Computed values

compound	symmetry	method	result
SbTeSe	C2/m	hybrid DFT (HSE06)	computed least direct gap 0.73 eV
Ca5Ge2As6	Pbam	hybrid DFT (HSE06)	computed least direct gap 0.52 eV; computed band gap with spin-orbit coupling 0.45 eV